Crystal & Space group & Case & Theory & Shortest Ce–N separation, defect charge +1 [Å] & Ce displacement from the ideal lattice site, charge state +1 [Å] & Shortest Ce–N separation, defect charge 0 [Å] & Ce displacement from the ideal lattice site, charge state 0 [Å] \\
\hline
monoclinic Al$_{7}$InN$_{8}$ & No. 8 & cerium substituting for aluminum, ordered alloy, Wyckoff position 2a, coordinated by 4 N at an average distance of 1.91 Å & HSE06 & 2.15 & 0.05 & 2.25 & 0.05 \\